With PBE, we obtain for orthorhombic Ti3MoCo2 (Fmm2) a theoretical band gap of 0.00 eV. With r²SCAN+D3(BJ), we obtain for monoclinic Hf2P3I3 (Pm) a volume of 26.7 Å³ per atom. Calculations on monoclinic CdMnS2 (C2/m) (+3% biaxial strain in the (001) plane) with PBE yield a largest spin moment on one atom of 4.264 μB, an energy relative to the unstrained cell of 13.11 meV/atom and a mean in-plane stress, positive in tension of 3.628 GPa. With PET-OMAD-S (machine-learned potential), we obtain for trigonal InGaPSb (P3m1) (+0.8% biaxial strain in the (0001) plane) a volume of 27.2 Å³ per atom. Calculations on cubic Cd3MnO4 (Pm-3m) (-4.5% uniaxial strain along [001]) with PBEsol yield a density of 7.631 g/cm³, a mean distance to the nearest neighbour of 2.217 Å, a shortest distance from Cd to its first shell of neighbours of 2.217 Å, a longest distance from Cd to its first shell of neighbours of 2.366 Å and a mean transverse strain of 1.882 %. Calculations on KBBF (KBe2BO3F2) (R32) with PBE yield a formation energy of -2.85 eV per atom. Calculations on monoclinic Si3GeO8 (C2) with SCAN yield a hole mass (harmonic mean over directions) of 2.376 m_e. Calculations on monoclinic In2GaP2As (Cm) with PBE+D3(BJ) yield a theoretical band gap of 0.00 eV. With PBEsol, we obtain for orthorhombic VNiCu (Imm2) a longest distance from Ni to its first shell of neighbours of 2.530 Å. Calculations on orthorhombic TiSi2O6 (C222) with MACE-MPA-0+D3(BJ) (machine-learned potential) yield a volume of 15.7 Å³ per atom. With PBEsol, we obtain for rhombohedral InGa4AlP6 (R3) (+2% biaxial strain in the (0001) plane) (remark: without LO-TO splitting) a highest zone-center phonon frequency of 414 cm⁻¹. With r²SCAN+rVV10, we obtain for NbMoS4 (P-3m1) (remark: doubtful) a density of states within about 0.4 eV of the Fermi level of 0.335 states/eV per atom.